Calculated properties

r2SCAN run on the coincidence interface of Cu(111) with O-terminated α-quartz SiO2(0001), matched at 4:1 surface cells, rotated by 0°, SiO2 strained by 2.8% and 2.8% (remark: an idealized interface; the clean interface may be only metastable) finished: shortest Cu-O distance across the interface = 1.81 Å, shortest Cu-Si distance across the interface = 2.73 Å